Calculated properties

## the gas-phase addition MoOF4 + NH3 → Mo(NH2)(OH)F4
ωB97X-D3(BJ) results
Hirshfeld charge of Mo in the first reactant: 1.13 e
H–N interatomic distance for the bond undergoing reaction in the second reactant: 1.01 Å
Mayer bond order of the reacting H-N bond in the second reactant: 1.00

## the gas-phase addition MoO2I2 + NH3 → Mo(NH2O)(OH)I2
ωB97X-D3(BJ) results
Hirshfeld charge of Mo in the first reactant: 0.75 e
H–N interatomic distance for the bond undergoing reaction in the second reactant: 1.01 Å
Mayer bond order of the reacting H-N bond in the second reactant: 1.00